First-principles data

Task: estimate the r2SCAN meta-GGA result for Ru<sub>2</sub>AsP<sub>3</sub> (#6).
Answer: total magnetic moment per atom 0.00 μB/atom

Q: What does r²SCAN+rVV10 give for TiRuAs (#46)?
A: The total magnetic moment per atom is 0.10 μB/atom.

Task: estimate the r2SCAN meta-GGA result for Rb<sub>2</sub>LiAlF<sub>6</sub> (#146).
Answer: formation enthalpy -3.35 eV atom⁻¹

Q: What does r2SCAN meta-GGA give for HfFeH6 (F-43m)?
A: The mean atomic volume is 7.3 A^3/atom.

Q: What does r2SCAN meta-GGA give for ThCuPO (#129)?
A: The shear modulus is 80.6 GPa and the E is 204 GPa.

Task: estimate the r2SCAN meta-GGA result for YSn (#62).
Answer: mean atomic volume 27.5 A^3/atom

Q: What does r²SCAN+U give for MnO<sub>2</sub> (#12)?
A: The theoretical E<sub>g</sub> (direct) is 2.03 eV.
When MnO2 (pyrolusite, P42/mnm) is measured, the band gap is 0.25 eV.

Task: estimate the DFT (PBE) result for LiHgSBr (#51).
Answer: theoretical E<sub>g</sub> (direct) 2.64 eV

Task: estimate the r2SCAN meta-GGA result for LiEu2CuSb2 (Pmmn).
Answer: mean atomic volume 25.4 A^3/atom

Task: estimate the r2SCAN meta-GGA result for TaNF (#139).
Answer: density 8.78 g cm⁻³, decomposition energy (negative if stable) 104 meV/atom, cohesive energy of the solid 6.62 eV atom⁻¹ and electronic density of states at the Fermi level N(E<sub>F</sub>) 0.39 per eV per atom

Q: What does r2SCAN meta-GGA give for CrTiN<sub>2</sub> (#141)?
A: The formation enthalpy is -1.37 eV atom⁻¹.

Q: What does DFT (PBE) give for Hg<sub>3</sub>Ga<sub>2</sub>S<sub>2</sub>Cl<sub>8</sub> (#164)?
A: The mean atomic volume is 33.8 A^3/atom.

Task: estimate the r²SCAN+rVV10 result for Mg3MnTe4 (Pnma).
Answer: mean atomic volume 33.2 A^3/atom

Q: What does a learned potential, on a structure that the potential relaxed and DFT didn't give for Cs<sub>2</sub>CrO<sub>3</sub> (#63)?
A: The volume after relaxation with a machine-learning interatomic potential instead of DFT is 18.68 A^3/atom, the ΔE<sub>f</sub> with both energy and relaxation from an ML potential instead of DFT is -1.904 eV atom⁻¹ and the MLP-predicted formation energy with respect to competing phases for a structure relaxed by the MLP only, without DFT is 85 meV/atom.

Task: estimate the r2SCAN meta-GGA result for TaWB<sub>2</sub> (#194).
Answer: formation enthalpy 0.03 eV atom⁻¹

Q: What does HSE06 hybrid DFT give for corundum-type Mg<sub>4</sub>Ta<sub>2</sub>O<sub>9</sub>?
A: The total magnetic moment per atom is 0.00 μB/atom.